r²SCAN predicts that the γ-line for a rigid shift of 1/2[1-11] on the (110) plane of cubic CoAl (space group Pm-3m) (3% out-of-plane compression, with work against the resulting constant stress counted in the energy) (remark: not checked against measurements) has an unstable stacking-fault energy, also relaxed sideways of 1757 mJ/m² and a fractional slip displacement at the energy maximum, with lateral as well as normal relaxation of 0.5.
r²SCAN predicts that slip by 1/2[1-10] on (111) in SiC (space group F-43m) (in the shuffle set, under 3% compressive strain along the plane's normal, counting the work against that constant stress) (remark: not checked against measurements) has an unstable stacking-fault energy, also relaxed sideways of 3840 mJ/m² and a fractional slip displacement at the energy maximum, with lateral as well as normal relaxation of 0.5.
PBEsol on r2SCAN geometries predicts that slip by 1/6[11-2] on (111) in Al3Sc (space group Pm-3m) (between atomic planes 2.34 Å apart, under 2% tensile biaxial strain in the plane) (remark: not checked against measurements) has an unstable stacking energy, atoms relaxed only perpendicular to the fault plane of 573 mJ/m² and a γ-surface energy at the full slip vector, atoms relaxed only perpendicular to the slip plane of 531 mJ/m².
r²SCAN gives the γ-line for a rigid shift of 1/3[1-100] on the (0001) plane of hexagonal InN (space group P63mc) (glide set, ε⊥ = −3% (tension positive), work against the corresponding fixed normal stress included) (remark: not checked against measurements) an unstable stacking energy, atoms relaxed only perpendicular to the fault plane of 1651 mJ/m², a fraction of the full slip at which the generalized stacking fault energy peaks, relaxed only along the normal of 0.5, a maximum restoring stress, relaxation along the plane normal only of 25.72 GPa and a γ-surface energy at the full slip vector, atoms relaxed only perpendicular to the slip plane of 118 mJ/m².
PBEsol on r2SCAN geometries predicts that the γ-line for a rigid shift of 1/2[1-10] on the (111) plane of cubic Pt (space group Fm-3m) (remark: not checked against measurements) has an unstable stacking energy, atoms relaxed only perpendicular to the fault plane of 558 mJ/m².
RPBE on r2SCAN geometries gives the γ-line for a rigid shift of 1/6[11-2] on the (111) plane of cubic Ag (space group Fm-3m) (3% out-of-plane compression, with work against the resulting constant stress counted in the energy) (remark: not checked against measurements) an unstable stacking energy, atoms relaxed only perpendicular to the fault plane of 124 mJ/m² and a γ-surface energy at the full slip vector, atoms relaxed only perpendicular to the slip plane of 25.2 mJ/m².
r²SCAN predicts that the γ-line for a rigid shift of 1/3[-1-123] on the (11-22) plane of hexagonal GaAs (space group P63mc) (interplanar spacing 1.28 Å at the slip plane) (remark: not checked against measurements) has an unstable stacking energy, atoms relaxed only perpendicular to the fault plane of 1833 mJ/m², a fraction of the full slip at which the generalized stacking fault energy peaks, relaxed only along the normal of 0.75 and a maximum restoring stress, relaxation along the plane normal only of 17.08 GPa.
LDA on r2SCAN geometries gives the γ-line for a rigid shift of 1/2[1-10] on the (111) plane of cubic ZnTe (space group F-43m) (shuffle set, p = 2×10²⁰ cm⁻³) (remark: not checked against measurements) an unstable stacking energy, atoms relaxed only perpendicular to the fault plane of 765 mJ/m².
LDA on r2SCAN geometries gives slip along [10-1] on the (010) plane of orthorhombic TiSi2 (space group Cmcm) (cut between adjacent atomic planes with a spacing of 1.58 Å, lattice constants ordered as a < c < b) (remark: not checked against measurements) an unstable stacking energy, atoms relaxed only perpendicular to the fault plane of 1898 mJ/m².
LDA on r2SCAN geometries gives slip along [100] on the (010) plane of orthorhombic PdGe (space group Pnma) (slip between adjacent atomic layers 1.78 Å apart, cell setting with b < a < c) (remark: not checked against measurements) an unstable stacking energy, atoms relaxed only perpendicular to the fault plane of 1416 mJ/m².
HSE06 on r2SCAN geometries gives the γ-line for a rigid shift of 1/2[1-10] on the (111) plane of cubic Si (space group Fd-3m) (cut through the narrowly spaced double layer, i.e. the glide set) (remark: not checked against measurements; the cell has little or no gap) an unstable stacking-fault energy, also relaxed sideways of 1992 mJ/m².
r²SCAN gives the γ-line for a rigid shift of 1/6[11-2] on the (111) plane of cubic ZnS (space group F-43m) (glide set, on the plane adjacent to a pre-existing intrinsic stacking fault, as in twinning) (remark: not checked against measurements) a γus (normal relaxation only, referenced to perfect crystal) of 781 mJ/m², a fraction of the full slip at which the generalized stacking fault energy peaks, relaxed only along the normal of 0.5, a maximum restoring stress, relaxation along the plane normal only of 11.69 GPa and a generalized stacking fault energy (GSFE) at the end of the slip path, referenced to the perfect crystal, relaxed only normal to the fault plane of 11.6 mJ/m².
PBEsol on r2SCAN geometries gives the γ-line for a rigid shift of 1/6[11-2] on the (111) plane of cubic BN (space group F-43m) (glide set, on the plane adjacent to a pre-existing intrinsic stacking fault, as in twinning) (remark: not checked against measurements) a γus (normal relaxation only, referenced to perfect crystal) of 3673 mJ/m² and a generalized stacking fault energy (GSFE) at the end of the slip path, referenced to the perfect crystal, relaxed only normal to the fault plane of 157 mJ/m².
r²SCAN gives slip by 1/6[-1-12] on (111) in HfC (space group Fm-3m) (remark: not checked against measurements; the energy rises all the way to the end) an unstable stacking energy, atoms relaxed only perpendicular to the fault plane of 2934 mJ/m² and a fraction of the full slip at which the generalized stacking fault energy peaks, relaxed only along the normal of 1.
HSE06 on r2SCAN geometries gives slip by 1/2[1-10] on (111) in GaP (space group F-43m) (in the shuffle set, with 2×10²⁰ free electrons per cm³) (remark: not checked against measurements) an unstable stacking-fault energy, also relaxed sideways of 1386 mJ/m².
r²SCAN predicts that slip along [100] on the (001) plane of tetragonal GeO2 (space group P42/mnm) (interplanar spacing 1.44 Å at the slip plane) (remark: not checked against measurements; the crystal came apart on this path, so it's no barrier to slip) has an unstable stacking-fault energy, also relaxed sideways of 4774 mJ/m² and a fractional slip displacement at the energy maximum, with lateral as well as normal relaxation of 0.5.
RPBE on r2SCAN geometries gives the γ-line for a rigid shift of 1/3[2-1-10] on the (01-10) plane of hexagonal VSi2 (space group P6222) (interplanar spacing 0.64 Å at the slip plane) (remark: not checked against measurements) an unstable stacking energy, atoms relaxed only perpendicular to the fault plane of 2673 mJ/m².
PBEsol on r2SCAN geometries gives the γ-line for a rigid shift of 1/3[2-1-10] on the (0001) plane of hexagonal Ti (space group P63/mmc) (remark: not checked against measurements; the true top may lie between two points) an unstable stacking-fault energy, also relaxed sideways of 403 mJ/m².
PBEsol on r2SCAN geometries gives slip by 1/2[1-10] on (111) in InP (space group F-43m) (in the shuffle set) (remark: not checked against measurements) an unstable stacking energy, atoms relaxed only perpendicular to the fault plane of 899 mJ/m².
PBEsol on r2SCAN geometries gives the γ-line for a rigid shift of 1/2[110] on the (001) plane of cubic ScN (space group Fm-3m) (interplanar spacing 2.25 Å at the slip plane) (remark: not checked against measurements) an unstable stacking energy, atoms relaxed only perpendicular to the fault plane of 2492 mJ/m².
RPBE on r2SCAN geometries gives the γ-line for a rigid shift of 1/2[1-10] on the (111) plane of cubic AuAl2 (space group Fm-3m) (slip plane in the smaller of the interplanar spacings, 0.87 Å) (remark: not checked against measurements) an unstable stacking energy, atoms relaxed only perpendicular to the fault plane of 1722 mJ/m².
r²SCAN predicts that slip by 1/3[-12-10] on (10-10) in Zr (space group P63/mmc) (remark: not checked against measurements) has an unstable stacking energy, atoms relaxed only perpendicular to the fault plane of 239 mJ/m², a fraction of the full slip at which the generalized stacking fault energy peaks, relaxed only along the normal of 0.33 and a maximum restoring stress, relaxation along the plane normal only of 3.23 GPa.
r²SCAN gives the γ-line for a rigid shift of 1/3[11-2-3] on the (01-11) plane of hexagonal TiB2 (space group P6/mmm) (interplanar spacing 1.35 Å at the slip plane) (remark: not checked against measurements) an unstable stacking energy, atoms relaxed only perpendicular to the fault plane of 4548 mJ/m², a fraction of the full slip at which the generalized stacking fault energy peaks, relaxed only along the normal of 0.4 and a maximum restoring stress, relaxation along the plane normal only of 47.58 GPa.
LDA on r2SCAN geometries predicts that the γ-line for a rigid shift of 1/2[1-10] on the (111) plane of cubic BAs (space group F-43m) (shuffle set, p = 10×10²⁰ cm⁻³) (remark: not checked against measurements) has an unstable stacking-fault energy, also relaxed sideways of 2781 mJ/m².